Calculated properties

Q: What does r2SCAN+U give for BiCrO₆W (P4₂nm) (temp. 600 K)?
A: The wavenumber below which modes carry 50% of the heat in a polycrystal with 100 nm grains is 69 cm^-1 and the wavenumber below which modes carry 90% of the heat in a polycrystal with 100 nm grains is 491 cm^-1.

Q: What does r2SCAN+rVV10 give for Ba₂GaPSn (P2₁/m) (temp. 300 K)?
A: The wavenumber below which modes carry 50% of the heat in a polycrystal with 100 nm grains is 48 cm^-1 and the wavenumber below which modes carry 90% of the heat in a polycrystal with 100 nm grains is 86 cm^-1.

Q: What does r2SCAN give for AlHLiO₅P (P1̄) (temp. 600 K)?
A: The wavenumber below which modes carry 50% of the heat in a polycrystal with 100 nm grains is 117 cm^-1 and the wavenumber below which modes carry 90% of the heat in a polycrystal with 100 nm grains is 344 cm^-1.

Q: What does r2SCAN give for GeSi (C2/m) (temp. 300 K)?
A: The wavenumber below which modes carry 50% of the heat in a polycrystal with 100 nm grains is 94 cm^-1 and the wavenumber below which modes carry 90% of the heat in a polycrystal with 100 nm grains is 166 cm^-1.

Task: estimate the r2SCAN result for O₄PdZn₂ (Imma) (temp. 600 K).
Answer: wavenumber below which modes carry 50% of the heat in a polycrystal with 100 nm grains 77 cm^-1 and wavenumber below which modes carry 90% of the heat in a polycrystal with 100 nm grains 257 cm^-1

Task: estimate the r2SCAN+U result for FeMn₂NbO₆ (R3) (temp. 300 K).
Answer: wavenumber below which modes carry 50% of the heat in a polycrystal with 100 nm grains 85 cm^-1 and wavenumber below which modes carry 90% of the heat in a polycrystal with 100 nm grains 198 cm^-1

Q: What does r2SCAN give for Ba₄O₈RhSb (Cmmm) (temp. 600 K)?
A: The wavenumber below which modes carry 50% of the heat in a polycrystal with 100 nm grains is 62 cm^-1 and the wavenumber below which modes carry 90% of the heat in a polycrystal with 100 nm grains is 349 cm^-1.

Task: estimate the r2SCAN result for N₁₁P₆Rb₃ (P4₁32) (temp. 300 K).
Answer: wavenumber below which modes carry 50% of the heat in a polycrystal with 100 nm grains 169 cm^-1 and wavenumber below which modes carry 90% of the heat in a polycrystal with 100 nm grains 556 cm^-1

Q: What does r2SCAN+U give for NbO₆SnTi (P3̄1c) (temp. 300 K)?
A: The wavenumber below which modes carry 50% of the heat in a polycrystal with 100 nm grains is 90 cm^-1 and the wavenumber below which modes carry 90% of the heat in a polycrystal with 100 nm grains is 271 cm^-1.

Q: What does r2SCAN+U give for NiO₆Sr₃Zn (R3̄c) (temp. 300 K)?
A: The wavenumber below which modes carry 50% of the heat in a polycrystal with 100 nm grains is 80 cm^-1 and the wavenumber below which modes carry 90% of the heat in a polycrystal with 100 nm grains is 253 cm^-1.

Task: estimate the r2SCAN result for Na3Ca2BiO6 (Fddd) (at 300 K).
Answer: wavenumber below which modes carry 50% of the heat in a polycrystal with 100 nm grains 70 cm^-1 and wavenumber below which modes carry 90% of the heat in a polycrystal with 100 nm grains 222 cm^-1

Task: estimate the r2SCAN result for Ca3Si2P4 (P21/c) (at 300 K).
Answer: wavenumber below which modes carry 50% of the heat in a polycrystal with 100 nm grains 85 cm^-1 and wavenumber below which modes carry 90% of the heat in a polycrystal with 100 nm grains 174 cm^-1